First-principles data

1. Ir2UGe2 [P4/nmm], (100) surface, thickness t = 8.3 Å: r2SCAN meta-GGA (remark: not the ground state) density of states within about 0.2 eV of the Fermi energy 0.731 states/eV per atom, spin polarization P close to the Fermi level 38.18 %, maximum local spin moment 2.112 Bohr magnetons
2. In2Ag3Au3 [P3m1], (11-20) surface, thickness t = 5.9 Å: GGA-PBEsol (remark: doubtful) density of states within about 0.2 eV of the Fermi energy 0.455 states/eV per atom
3. PtRb4As2 [R-3m], (11-20) surface, thickness t = 11.6 Å: r2SCAN meta-GGA density of states within about 0.2 eV of the Fermi energy 1.022 states/eV per atom
4. Al3PdTa2 [P63/mmc], (10-10) surface, thickness t = 13.4 Å: GGA-PBEsol density of states within about 0.2 eV of the Fermi energy 0.599 states/eV per atom
5. AlTa4Ge [I422], (100) surface, thickness t = 6.2 Å: r2SCAN meta-GGA density of states within about 0.2 eV of the Fermi energy 1.044 states/eV per atom
6. Mo2V3Nb2 [R-3m], (0001) surface, thickness t = 18.7 Å: GGA-PBEsol density of states within about 0.2 eV of the Fermi energy 1.194 states/eV per atom
7. TaTi2Zr3N6 [C2/m], (010) surface, thickness t = 9.4 Å: r2SCAN+SOC density of states within about 0.2 eV of the Fermi energy 0.411 states/eV per atom
8. Sr2CaAg6, (10-10) film, about 7 Å thick ({11-20} on the underlying hexagonal axes), with Cu for the outermost Ag: GAM (remark: doubtful) density of states within about 0.2 eV of the Fermi energy 0.400 states/eV per atom
9. Sn2Se3 [R-3m], nanosheet, layer count 1: DFT-LDA density of states within about 0.2 eV of the Fermi energy 0.416 states/eV per atom
10. Pt4BaSi4, (100)-oriented film, around 13 Å in thickness, indices relative to the ordered structure's axes, outermost Pt exchanged for Pd: r2SCAN meta-GGA density of states within about 0.2 eV of the Fermi energy 0.295 states/eV per atom
11. Al2CoRh [Fm-3m], (110) surface, thickness t = 16.4 Å: WC density of states within about 0.2 eV of the Fermi energy 0.399 states/eV per atom
12. InAgRbCl6 [C2], (100) surface, thickness t = 10.4 Å: r2SCAN+D3(BJ)-ATM density of states within about 0.2 eV of the Fermi energy 0.529 states/eV per atom